DFT (PBEsol) gives BaMgFeH6 (space group F-43m) a lowest zone-centre optic mode frequency (negative when imaginary) of 52.50 1/cm and an average ε∞ of 6.015.
GFN1-xTB (tight binding) gives NiAs-type AlAs (space group P63/mmc) (remark: doubtful: it relaxed to a cell whose proportions differ from the given one's by over 8%) a lowest zone-centre optic mode frequency (negative when imaginary) of 113.7 1/cm.
PET-OMat-S (machine-learned potential) predicts that CoSe (space group P6_3/mmc) (ε_[0001] = -3.6%, uniaxial) has a lowest zone-centre optic mode frequency (negative when imaginary) of 58.74 1/cm.
MACE-MPA-0 (machine-learned potential) gives PbSc2SnO6 (space group R32) a lowest zone-centre optic mode frequency (negative when imaginary) of -173.9 1/cm.
vdW-DF2 predicts that PbTiI6 (space group R3) has a lowest zone-centre optic mode frequency (negative when imaginary) of 28.11 1/cm.
Tersoff (force field) predicts that ordered Ge0.25Si0.75 (space group Imm2) ((010) plane strained biaxially by +1.5%, remaining dimensions unchanged) has a lowest zone-centre optic mode frequency (negative when imaginary) of 130.7 1/cm.
PET-OMat-S (machine-learned potential) gives HfTaSi4 (space group F222) a lowest zone-centre optic mode frequency (negative when imaginary) of 121.8 1/cm.
DFT (PBEsol) predicts that LiNbO3-type ZnTiO3 (space group R3c) has a lowest zone-centre optic mode frequency (negative when imaginary) of 123.0 1/cm.
DFT (PBE) predicts that ScTaH2 (space group Pmmm) has a lowest zone-centre optic mode frequency (negative when imaginary) of 139.8 1/cm.
PET-OMat-S (machine-learned potential) gives NaInB2C2 (space group P-3m1) a lowest zone-centre optic mode frequency (negative when imaginary) of -66.48 1/cm.
SevenNet-l3i5 (machine-learned potential) gives Li2ScInO4 (space group I-4m2) a lowest zone-centre optic mode frequency (negative when imaginary) of 106.4 1/cm.
EAM (force field) gives CoCu2Al (space group R-3m) a lowest zone-centre optic mode frequency (negative when imaginary) of 69.82 1/cm.